DFT results

Task: estimate the PET-OMat-S (machine-learned potential) result for Ga<sub>5</sub>HfY<sub>2</sub> in #107 (remark: without LO-TO splitting).
Answer: top zone-centre optical mode 229 cm-1

Task: estimate the PET-MAD-S 1.6 (machine-learned potential) result for Cu<sub>2</sub>Zn<sub>3</sub>V in #123 (remark: without LO-TO splitting).
Answer: top zone-centre optical mode 254 cm-1

Task: estimate the DFT (r2SCAN) result for Li3PSe4 in Pmn21 (at 1.5 GPa) (remark: without LO-TO splitting).
Answer: top zone-centre optical mode 458 cm-1

Q: What does MACE-MPA-0 (machine-learned potential) give for Nb4CuAgAl6 in C2/m (remark: without LO-TO splitting)?
A: The top zone-centre optical mode is 304 cm-1.

Task: estimate the SevenNet-l3i5 (machine-learned potential) result for CaSc2Au3 in P4/mmm (remark: without LO-TO splitting).
Answer: top zone-centre optical mode 214 cm-1

Task: estimate the DFT (r2SCAN) result for Sr3SSe2 in P-3m1 (at 2 GPa) (remark: without LO-TO splitting).
Answer: top zone-centre optical mode 246 cm-1

Task: estimate the DFT-PBEsol result for CsCl<sub>3</sub> in #166 (at the lattice parameters of CsBr<sub>3</sub>) (remark: without LO-TO splitting).
Answer: top zone-centre optical mode 261 cm-1

Task: estimate the DFT-PBEsol result for Bi2ZnK2Cs2 in R-3m (remark: without LO-TO splitting).
Answer: top zone-centre optical mode 247 cm-1

Task: estimate the DFT (r2SCAN) result for Mg2Zn3S5 in I-4m2 (remark: without LO-TO splitting).
Answer: top zone-centre optical mode 427 cm-1

Q: What does PET-OMAD-S (machine-learned potential) give for Ni<sub>2</sub>Ti in #227 (+1.6% uniaxial deformation along [001], cell otherwise fixed) (remark: without LO-TO splitting)?
A: The top zone-centre optical mode is 402 cm-1.

Q: What does PET-MAD-S 1.6 (machine-learned potential) give for RhSbSe in #198 (remark: without LO-TO splitting)?
A: The top zone-centre optical mode is 241 cm-1.

Q: What does DFT-PBEsol give for Mg<sub>2</sub>SiTe<sub>4</sub> in #121 (remark: without LO-TO splitting)?
A: The top zone-centre optical mode is 366 cm-1.

Task: estimate the DFT-PBEsol result for Ni<sub>3</sub>S in #63 (remark: without LO-TO splitting).
Answer: top zone-centre optical mode 444 cm-1

Q: What does DFT-PBEsol give for TiPdSi2 in Pmn21 (remark: without LO-TO splitting)?
A: The top zone-centre optical mode is 393 cm-1.

Q: What does HISS give for FeBiB<sub>2</sub>O<sub>6</sub> in #148 (at the lattice parameters of YFeB<sub>2</sub>O<sub>6</sub>) (remark: without LO-TO splitting)?
A: The top zone-centre optical mode is 1331 cm-1.

Task: estimate the DFT (r2SCAN) result for K4CdBi2 in R-3m (remark: without LO-TO splitting).
Answer: top zone-centre optical mode 194 cm-1